Computed values

DD-PBE0 on HSE06 geometries run on monoclinic ZrO2, vacancy–H complex (Vac_O–H_i), charge -2, spin 1/2, on the O site with 4 Zr at a mean 2.21 Å, about C1 symmetry, nucleus: Zr with 6 O at 2.11 to 2.29 Å, with the most spin (remark: not checked against measurements) finished: quadrupole coupling eQVzz/h of ⁹¹Zr = -29.1 MHz
r²SCAN-D4/SMD//B3LYP-D4 with 12 explicit outer waters run on [Mn(NH3)(H2O)5]²⁺ + NH3 ⇌ [Mn(NH3)2(H2O)4]²⁺ + H2O in water (remark: the same calculation in ωB97M-V/SMD missed its lab check; the method's mean absolute error on like measurements is 1.9 log units) finished: log10 of the binding constant at 25 °C = 1.6
r²SCAN+rVV10 run on wurtzite AlN:Zr with 18.8% cation-site substitution and 6.25% of cation sites vacant for charge compensation, zero stress, one Al36Zr9N48 special quasirandom structure (SQS), single-domain (remark: not checked against measurements) finished: elastic constant C11 = 302 GPa, elastic constant C12 = 129 GPa, elastic constant C13 = 114 GPa, elastic constant C33 = 258 GPa, elastic constant C44 = 94 GPa
DFT-HSE06 run on Cl on O's site in amorphous In-Ga-Zn oxide (In:Ga:Zn = 1:3:2), at an O site originally bonded to Ga at 1.85 Å, In at 2.06 Å, In at 2.12 Å, Zn at 2.47 Å, Fermi level at the conduction band minimum, against ½Cl2 and ½O2 (remark: a learned potential made the glass; not checked against measurements; one site in one model; includes a lasting rearrangement of the glass) finished: formation energy (charge -1) = 2.50 eV
transition-state theory on ωB97M(2)//ωB97M-V with Lindemann falloff run on gas-phase reaction Co(Me-amd)2 → CoH(Me-amd) + CH3NC(CH3)NCH2, Me-amd: N,N'-dimethylacetamidinate (remark: the same calculation in ωB97M-V missed its lab check on main-group rates; the saddle lies below the separated products; a ground state's spin is unsure; a bond opens before this saddle, over an unknown barrier) finished: log10 of an upper bound on the rate constant in s⁻¹ (300 °C, in 100 Pa of N2) = -4.6
LAK on r²SCAN geometries run on non-crystalline In-Zn oxide of metal composition In:Zn = 2:1, In atom (bonded to 6 O; to 5 O without the defect; 3.71 Å from the defect) at an O vacancy (charge 0; the missing O was bonded to 3 In; nearest metals In at 1.7 Å, In at 1.8 Å, In at 2.8 Å, In at 3.3 Å and In at 3.7 Å) (remark: such values missed their lab check, which had only other elements; a learned potential made the glass) finished: quadrupole coupling C_Q of ¹¹⁵In = -219 MHz
rev-vdW-DF2 run on the reaction Ir(Me-amd)(CO)2* → Ir(CH3NC(CH3)NCH2)(CO)2* + H* on Al/Ir-terminated IrAl(110), Me-amd: N,N'-dimethylacetamidinate (remark: this method puts whole depositions too far uphill) finished: reaction energy (each species adsorbed separately) = -0.12 eV
B3LYP-D4/C-PCM run on second intermediate in the aqueous cleavage of the Ga-O bond of Ga(OH)2(H2O)-OGa(OH)2(H2O) (a cluster model of Ga2O3) by NH2OH (by its O), 3 further explicit waters, etchant at 1 mol/L, a path on which the metal first binds the new group; at this point: with the bond whole and a new group other than water on the metal finished: Ga-O distance (bond to the leaving group) = 1.889 Å